First-principles data

hybrid DFT (HSE06) predicts that Li replacing Pd (LiPd) in ErPdCu4 in No. 216 (1 in 4) has a density of states N(E) averaged over approximately EF ± 0.4 eV of 0.399 states/eV per atom, a spin polarization near the Fermi level of 3.37 %, a total magnetic moment per cell of 13.67 Bohr magnetons and a largest atomic spin magnetic moment of 3.087 Bohr magnetons.
DFT (PBEsol) gives a neutral Rh-on-Sn antisite in RhPtPdSn in Pmmm (32-atom cell, from the pure elements) a ΔEf of 2.5 eV.